DFT results

Q: What does GLLB-SC give for K$_3$RbGe$_2$As$_4$ (space group Cm, monoclinic) (+2% [100] uniaxial strain, lateral dimensions fixed)?
A: The calculated band gap is 2.10 eV.

Task: estimate the r²SCAN result for ordered CdS$_{0.75}$Se$_{0.25}$ (space group Cm, monoclinic).
Answer: calculated band gap 1.33 eV

Task: estimate the HSE result for ordered Ga$_{0.4}$Al$_{0.6}$P (space group R3m, rhombohedral).
Answer: calculated band gap 2.17 eV

Q: What does HSE12s give for RbNaLiP (space group R3m, rhombohedral)?
A: The calculated band gap is 0.58 eV.

In experiments on V2CGe (MAX phase, P63/mmc), the band gap is 0 eV (a metal, no gap).
Task: estimate the rSCAN result for V$_2$CGe (space group R3m, rhombohedral).
Answer: calculated band gap 0.00 eV

Q: What does LDA (VWN) give for NiPd$_4$Bi (space group C2/m, monoclinic)?
A: The calculated band gap is 0.00 eV.

Task: estimate the TASK result for CsTlPdS2 (space group Cm).
Answer: calculated band gap 1.27 eV

In the lab, WP (Pnma) shows a band gap of 0 eV (B31, a metal, no gap).
Task: estimate the HISS result for MnP-type WP (space group Pnma).
Answer: calculated band gap 0.00 eV

Task: estimate the PBEsol+D3(BJ) result for InGa$_2$N$_3$ (space group P3m1, trigonal) (+2.4% biaxial strain in (0001), no Poisson relaxation).
Answer: calculated band gap 0.33 eV

Q: What does r²SCAN give for LiCuGa$_2$S$_4$ (space group I$\bar{4}$2m, tetragonal)?
A: The calculated band gap is 1.59 eV.

Task: estimate the HSE result for ordered Sr$_{0.75}$Ca$_{0.25}$O (space group Pm$\bar{3}$m, cubic).
Answer: calculated band gap 4.84 eV

Q: What does HSE give for ordered Rb$_2$Te$_{0.5}$Se$_{0.5}$ (space group P4/mmm, tetragonal)?
A: The calculated band gap is 2.62 eV.

Q: What does r²SCAN give for FeCN2 (space group R-3m) (remark: doubtful: the run may have ended in a false, metastable or unconverged electronic or spin state)?
A: The calculated band gap is 0.00 eV.

Task: estimate the HSE result for Mg$_3$BN$_3$ (magnesium boron nitride) (space group P4/mmm, tetragonal).
Answer: calculated band gap 1.36 eV

Q: What does DSH give for TiPtSi (space group F$\bar{4}$3m, cubic) (pressure: 12 GPa)?
A: The calculated band gap is 1.60 eV.

Q: What does GGA-PBEsol give for ScRuIn (space group I4mm) (remark: doubtful: the gap is so narrow that the bands may be crossed or inverted)?
A: The calculated band gap is 0.12 eV.